Computed values

Compound; Symmetry; System; Functional; Result
TiSn3O8; No. 71; (0 0 1)-oriented surface; r²SCAN; ionization potential (IP) 7.81 eV
CuTaO3; C2/m; temperature: 300; r²SCAN; "maximum directional lattice thermal conductivity at room temperature from the Boltzmann transport equation with r2SCAN 4.95 W/m·K; direction-averaged phonon thermal conductivity of the isotopically pure crystal at room temperature from the Boltzmann transport equation with r2SCAN 3.09 W/m·K; four-phonon contribution to the total scattering rate of heat-carrying phonons at room temperature (BTE, r2SCAN) 17.2 %; phonon mean free path at 50% cumulative lattice thermal conductivity at room temperature (BTE, r2SCAN) 46.0 nm; a-axis lattice thermal conductivity at room temperature (r2SCAN, phonon BTE) 3.45 W/m·K; κ_lat,b (300 K, BTE, r2SCAN) 2.52 W/m·K"
Pr2NiSn6; Amm2; -; r2SCAN, with independent particles; "film extinction coefficient at 365 nm 2.99; film n at 365 nm 2.62"
BaCuTe2; No. 14; (1 0 -2)-oriented surface; r²SCAN; ionization potential (IP) 4.60 eV